At the DFT-HSE06 level, SiWCN (P3m1, No. 156) shows a calculated band gap of 0.00 eV.